First-principles data

| Compound | Case | Method | Remark | C_Q(¹¹⁵In) [MHz] |
|---|---|---|---|---|
| amorphous InGaZnO4 (cooled at 3 K/ps) | In atom (bonded to 6 O; 3.48 Å from the defect) at an O vacancy holding one H (charge -1; as H on metal; the missing O was bonded to 2 In and 1 Zn; nearest metals Zn at 1.4 Å, Ga at 1.5 Å, In at 2.4 Å, Zn at 2.9 Å and Zn at 3.5 Å) | LAK on r²SCAN geometries | such values missed their lab check, which had only other elements; a learned potential made the glass; metals trap two of the electrons, and in HSE06 such forms are almost never as stable as charge +1 | -126 |